Simulation summary

[PBEsol ΔSCF] Al4Gd3SiO11N (No. 22), site: Gd5: Stokes shift of Ce³⁺ = 0.35 eV
[r2SCAN] WNb15C16 (No. 229): shear modulus = 215 GPa, Young's modulus = 526 GPa